C14 Laves phase Tc2Sc (space group No. 194) by PET-OMAD-S (machine-learned potential) -> energy of formation -0.28 eV/atom
V-Pd compound V5Pd (space group No. 12) by rVV10 (remark: doubtful: it includes the strain energy of another functional's geometry) -> energy of formation -0.09 eV/atom
Cu-Al compound Cu4Al (space group No. 87) by r2SCAN meta-GGA -> energy of formation -0.16 eV/atom
Mo-Rh-Cu compound MoRh2Cu (space group No. 139) by r2SCAN meta-GGA -> energy of formation -0.14 eV/atom
lead zirconium tin oxide Pb3Zr2SnO9 (space group No. 8) by MACE-MPA-0 (machine-learned potential) -> energy of formation -2.25 eV/atom
Ru-Cu-Al compound RuCuAl2 (space group No. 225) by HSE06 hybrid DFT (remark: doubtful: it includes the strain energy of another functional's geometry) -> energy of formation -0.53 eV/atom
nickel tin antimonide Ni2SnSb (space group No. 187) by DFT-LDA (remark: doubtful: it includes the strain energy of another functional's geometry) -> energy of formation -0.34 eV/atom
In5PAs2Sb2 (space group No. 44) by DFT (PBEsol) -> energy of formation -0.13 eV/atom
Mn3C (space group Pnma) by DFT (PBEsol) -> energy of formation -0.21 eV/atom; vs expt.: formation enthalpy = -15 kJ/mol (298 K)
zirconium chromium molybdenum phosphide ZrCrMo5P4 (space group No. 38) by SevenNet-l3i5 (machine-learned potential) -> energy of formation -0.68 eV/atom
Rb-Mg-Bi compound RbMgBi (space group No. 129) by OFR2 -> energy of formation -0.55 eV/atom
sodium lead iodide Na2PbI4 (space group No. 65) by optB88-vdW (remark: doubtful: it includes the strain energy of another functional's geometry) -> energy of formation -1.45 eV/atom